SiH3(NMe2) adsorbed on bare β-Si3N4(0001), coverage 0.67 per nm², reacted: split into SiC2H8N (on N and Si) and H (on Si), 1 Si-H bond opened by ωB97M-V//r2SCAN+rVV10 (remark: not checked against measurements; the surface is metastable, as it has a lower form; other products may be lower) → reactive adsorption energy E_ads vs. gas-phase adsorbate (more negative = stronger binding) -5.82 eV